DFT results

KIrS2 [R-3m, No. 166] / TASK / average electron effective mass: 0.53 m_e
MgCd3S2Te2 [Fmm2, No. 42] / rMGGAC / average electron effective mass: 0.22 m_e
KLi2Cu3P2 [R-3m, No. 166] / DFT-HSE06 (remark: doubtful) / average electron effective mass: 0.34 m_e
Ti2Sn3S7Se3 [P3m1, No. 156] / SCAN+rVV10 / average electron effective mass: 1.04 m_e
Al4S4BrClI2 [P1] / r2SCAN+D3(BJ)-ATM / average electron effective mass: 0.56 m_e
AgCuAl2O4 [P-6m2, No. 187] / vdW-DF-cx / average electron effective mass: 0.74 m_e
YAgS2 [P-3m1] / DFT (LDA) / average electron effective mass: 0.34 m_e
MgCdZnS3 [R3m, No. 160] / mBEEF / average electron effective mass: 0.24 m_e
BaBeSnO4 [Cm, No. 8] / DFT (LDA) / average electron effective mass: 0.45 m_e
In2GaP2As [Cm, No. 8] / DFT-PBEsol / average electron effective mass: 0.04 m_e
MgHgSiGeP4 [I-4, No. 82] / GLLB-SC (remark: doubtful) / average electron effective mass: 0.26 m_e
RbLi2P [R-3m, No. 166] / DFT-PBEsol / average electron effective mass: 0.21 m_e
Cs2Ca2SbBi [P4mm, No. 99] / DFT-r2SCAN / average electron effective mass: 0.22 m_e
PbGaAlO4 [P4/nbm, No. 125] / mTASK / average electron effective mass: 0.43 m_e
Cd5Se4Te [R3m, No. 160] / DFT-r2SCAN / average electron effective mass: 0.09 m_e
Li2SiF6 [P-31m, No. 162] / TM / average electron effective mass: 0.69 m_e
Sc3InY2N6 [Pmmm] / DFT-PBEsol (remark: doubtful) / average electron effective mass: 0.24 m_e
Ca2FeO3 [Immm, No. 71] / r2SCAN+rVV10 (remark: not the ground state) / average electron effective mass: 1.31 m_e
CdZn2SSe2 [Cm] / r2SCAN+D3(BJ)-ATM / average electron effective mass: 0.13 m_e
ScCuSSe [P3m1] / DFT (LDA) / average electron effective mass: 0.86 m_e
RbSe3Br [R3m, No. 160] / LAK (remark: doubtful) / average electron effective mass: 1.93 m_e
ZnIn4P4S [R3m, No. 160] / optB86b-vdW / average electron effective mass: 0.06 m_e
CsClF [I4/mmm, No. 139] / r2SCAN+rVV10 / average electron effective mass: 2.27 m_e
SbInS3 [R3c, No. 161] / DFT-PBEsol / average electron effective mass: 3.42 m_e